DFT results

Q: What does rVV10 give for Bi2STeBr2 in P3m1, No. 156?
A: The mean electron effective mass is 0.79 m_e.